Calculated properties

| Formula | Space group | Case | Theory | Remark | Result |
|---|---|---|---|---|---|
| baddeleyite-type HfO2 | - | osmium-on-hafnium substitution, total magnetic moment 3 μB for q = +1 and 2 μB for q = 0 | DD-r2SCAN | such values missed their lab check | emission width at 0 K (electron capture at charge +1) 0.52 eV |
| diamond cubic Si | Fd-3m | pair made of interstitial hydrogen and a substitutional carbon impurity, total magnetic moment 1 μB for q = 0 and 0 μB for q = -1 | HSE06 | such values missed their lab check | emission width at 0 K (hole capture at charge -1) 0.13 eV |
| wurtzite GaN | P63mc | gallium-on-nitrogen antisite, total magnetic moment 2 μB for q = 0 and 1 μB for q = -1 | r²SCAN | such values missed their lab check | emission width at 0 K (hole capture at charge -1) 0.36 eV |
| β-Si3N4 | - | arsenic-on-nitrogen substitution, 3-fold Si-coordinated N site, mean distance 1.74 Å, total magnetic moment 0 μB for q = -2 and 1 μB for q = -3 | HISS | it has rearranged away from the named sites; one charge is never the lowest (negative U); such values missed their lab check | emission width at 0 K (hole capture at charge -3) 0.52 eV |